| Compound | Case | Functional | Remark | Result |
|---|---|---|---|---|
| H-passivated diamond(001) (2×1) | neutral Al atom on C's site, 1.01 nm² slab cell | HSE06-D3(BJ)//r2SCAN+rVV10 | r2SCAN+rVV10 missed its lab check | segregation energy from layer 9 to layer 2, negative if favorable -3.36 eV; ΔE(9→3) between dimer rows, negative when favorable -2.42 eV; ΔE_seg (L9 → L4, trough site between dimer rows), <0 favourable -1.38 eV; segregation energy from the ninth to the fourth atomic layer (under a dimer row), negative if favourable 1.18 eV; energy of the atom in the sixth layer relative to the ninth layer -0.04 eV; segregation energy from layer 9 to the outermost layer with the H at that surface site desorbed as ½ H2, negative if favored -3.89 eV |
| clean Ge(001) 2×1 | neutral Bi atom on Ge's site, 1.28 nm² slab cell | RPBE//r2SCAN+rVV10 | r2SCAN+rVV10 missed its lab check | segregation energy from layer 9 to layer 2, negative if favorable -0.63 eV; ΔE(9→3) between dimer rows, negative when favorable -0.41 eV; energy of the atom in the third layer under a dimer row relative to the ninth layer -0.40 eV; ΔE_seg (L9 → L4, trough site between dimer rows), <0 favourable -0.34 eV; segregation energy from the ninth to the fourth atomic layer (under a dimer row), negative if favourable -0.29 eV; energy of the atom in the sixth layer relative to the ninth layer -0.15 eV |
| adsorbate-free As-terminated Si(001) surface with 2×1 periodicity | neutral S atom on Si's site, 2.36 nm² slab cell | r2SCAN+rVV10 | this method missed its lab check; includes a rearrangement of the surface; may include the trapping of the dopant's carrier | segregation energy from layer 9 to layer 2, negative if favorable -0.50 eV; ΔE(9→3) between dimer rows, negative when favorable 0.02 eV; energy of the atom in the third layer under a dimer row relative to the ninth layer -0.19 eV |